Calculated properties

| formula | space group | method | volume of the MLFF-optimized structure without DFT optimization [Å3/atom] | MLIP formation energy (MLIP-relaxed structure, no DFT relaxation) [eV atom⁻¹] | machine-learned force field energy above the hull of competing phases (MLFF-optimised geometry, not optimised by DFT) [meV/atom] |
|---|---|---|---|---|---|
| orthorhombic ScCoB2 | Pnma | a learned potential, on a structure that the potential relaxed and DFT didn't | 10.05 | -0.668 | 32 |
| Sc3Se3S | I4132 | a learned potential, on a structure that the potential relaxed and DFT didn't | 21.43 | -1.978 | 29 |
| orthorhombic BaTaSeS2 | Pnma | a learned potential, on a structure that the potential relaxed and DFT didn't | 23.20 | -1.579 | 120 |
| cubic Ta6AlSn | Pm-3 | a learned potential, on a structure that the potential relaxed and DFT didn't | 17.86 | -0.119 | 56 |
| trigonal Mg3SiO2 | P-3m1 | a learned potential, on a structure that the potential relaxed and DFT didn't | 11.82 | -1.960 | 174 |
| Hf2Nb9Tc | Pmm2 | a learned potential, on a structure that the potential relaxed and DFT didn't | 18.07 | -0.058 | 29 |
| orthorhombic BaAl2C4N8 | P2_12_12 | a learned potential, on a structure that the potential relaxed and DFT didn't | 12.58 | -0.556 | 121 |
| monoclinic Ba4Sr11Ge6N10 | C2/m | a learned potential, on a structure that the potential relaxed and DFT didn't | 23.99 | -0.628 | 92 |
| TiTaW2C4 | R-3m | a learned potential, on a structure that the potential relaxed and DFT didn't | 10.36 | -0.354 | 188 |
| orthorhombic V2Ru2BeGe4As4 | Cmce | a learned potential, on a structure that the potential relaxed and DFT didn't | 15.81 | -0.036 | 378 |
| monoclinic KPbTiTaS6 | P2_1/m | a learned potential, on a structure that the potential relaxed and DFT didn't | 21.88 | -1.152 | 6 |
| triclinic Tl2ReTcS4 | P1 | a learned potential, on a structure that the potential relaxed and DFT didn't | 22.33 | -0.508 | 21 |